Simulation summary

Crystal  Case  Method  Remark  Core-level Hf 4f7/2 binding-energy shift (relative to the substrate's own line) [eV]
clean (001) face of HfO2 in the monoclinic phase  surface Hf atom (bonded to 6 O and H; 1.2 Å below the adsorbate-free surface's top heavy atom) beside intact adsorbed trisilylamine, coverage 0.95 per nm²  HSE06 ΔSCF on r²SCAN+rVV10 geometries  its lab check passed, but had no case like this; the surface is metastable, as it has a lower form; at best metastable, as a reacted form is lower; a bond of the surface opens; less sure for a transition metal in a compound  0.06